DFT results

Ga3 Rh1 Sr1 (I4mm, tetragonal), (100)-oriented surface, 8.7 Å film
functional: rev-vdW-DF2
remark: doubtful: it includes the strain energy of another functional's geometry
surface formation energy: 1.0 J/m^2

Pd1 V1 (P4/mmm, tetragonal), (110)-oriented surface, 3.8 Å film
functional: MEAM (force field)
surface formation energy: 2.4 J/m^2

SrCa2N2 (P-3m1), (11-20) surface, 11.8 Å film
functional: DFT-r2SCAN
surface formation energy: 1.1 J/m^2

AgCuSn (F-43m), (110) surface, 10.7 Å film
functional: optB86b-vdW
remark: doubtful: it includes the strain energy of another functional's geometry
surface formation energy: 1.0 J/m^2

Bi2 S1 Y3 (P-3m1, trigonal), (11-20)-oriented surface, 8.4 Å film
functional: r2SCAN+SOC
remark: doubtful: it includes the strain energy of another functional's geometry
surface formation energy: 0.9 J/m^2

Pb3 Se3 Sn1 Te1 (P4mm, tetragonal), (110)-oriented surface, 12.6 Å film
functional: WC
remark: doubtful: it includes the strain energy of another functional's geometry
surface formation energy: 0.3 J/m^2

full-Heusler ZrNi<sub>2</sub>Sn, (110)-oriented surface, 4.4 Å film
functional: BEEF-vdW
surface formation energy: 1.5 J/m^2

As1 Hf1 Sb1 Zr1 (P-6m2, hexagonal), (11-20)-oriented surface, 9.7 Å film
functional: rev-vdW-DF2
remark: doubtful: it includes the strain energy of another functional's geometry
surface formation energy: 1.6 J/m^2

Hf1 Te1 (P-6m2, hexagonal), (11-20)-oriented surface, 5.5 Å film
functional: TM
remark: doubtful: it includes the strain energy of another functional's geometry
surface formation energy: 1.2 J/m^2

Au7In6Sb2 (P-3m1), (10-10) surface, 7.9 Å film
functional: DFT-r2SCAN
surface formation energy: 0.5 J/m^2

β-OsP<sub>4</sub>, (001)-oriented surface, 11.7 Å film
functional: DFT-r2SCAN
surface formation energy: 1.8 J/m^2

SrCu2Se2 (P-3m1), (10-11) surface, 9.5 Å film
functional: DFT-PBEsol
surface formation energy: 0.2 J/m^2

Mg2Zn3Te5 (I-4m2), (100) surface, 6.6 Å film
functional: DFT-HSE06
surface formation energy: 0.3 J/m^2

Cl1 Co1 H1 O1 (P6<sub>3</sub>mc, hexagonal), (11-20)-oriented surface, 6.6 Å film
functional: r2SCAN+rVV10
remark: doubtful: it includes the strain energy of another functional's geometry
surface formation energy: 0.5 J/m^2

Ca1 O1 (P6<sub>3</sub>/mmc, hexagonal), (11-20)-oriented surface, 9.9 Å film
functional: DFT-HSE06
surface formation energy: 0.8 J/m^2
observed: Ca1 O1 (Fm-3m): mean surface energy 1.31 J/m² (heat of solution)

La4AsTe3 (R-3m), (10-10) surface, 3.8 Å film
functional: rev-vdW-DF2
remark: doubtful: it includes the strain energy of another functional's geometry
surface formation energy: 1.0 J/m^2

L12 PtNi<sub>3</sub> (Pm-3m, cubic), (111)-oriented surface, 6.2 Å film
functional: PET-OMat-S (machine-learned potential)
surface formation energy: 1.9 J/m^2

As1 Se3 Ti3 (P6<sub>3</sub>/m, hexagonal), (0001)-oriented surface, 5.3 Å film
functional: DFT-r2SCAN
surface formation energy: 0.9 J/m^2

Ag1 Rh1 Sr4 (C2/c, monoclinic), (110)-oriented surface, 14.3 Å film
functional: DFT-r2SCAN
surface formation energy: 0.5 J/m^2

Cd1 Mg2 S2 Se1 (Cmc2<sub>1</sub>, orthorhombic), (100)-oriented surface, 6.2 Å film
functional: optB86b-vdW
remark: doubtful: it includes the strain energy of another functional's geometry
surface formation energy: 0.7 J/m^2

Ge1 Ni1 Ta1 (Pnma, orthorhombic), (100)-oriented surface, 12.4 Å film
functional: N12
remark: doubtful: it includes the strain energy of another functional's geometry
surface formation energy: 3.0 J/m^2

N2 V1 Zr2 (C2/m, monoclinic), (110)-oriented surface, 4.1 Å film
functional: DFT-r2SCAN
surface formation energy: 2.5 J/m^2

Al2 Au5 Zn2 (C2/m, monoclinic), (010)-oriented surface, 6.5 Å film
functional: PET-OMat-S (machine-learned potential)
surface formation energy: 0.6 J/m^2

F6 K2 Ni1 (Fm-3m, cubic), (110)-oriented surface, 8.6 Å film
functional: PBEsol+U
surface formation energy: 0.3 J/m^2